Computed values

| Crystal | Space group | System | Functional | Remark | Calculated band gap [eV] |
|---|---|---|---|---|---|
| tetragonal lead titanate | P4mm, No. 99 | - | LAK | - | 2.2 |
| TaWSSe3 | Pm | - | TPSS | - | 0.0 |
| B20 CoSi | P213 | +1.5% biaxial strain in the (111) plane | DFT (PBEsol) | - | 0.0 |
| Al4SbPS3 | P-6m2, No. 187 | using the Al4AsPS3 cell parameters | HSE06 hybrid DFT | doubtful: the step to a band edge, which was taken from another method's bands, may not hold here | 0.0 |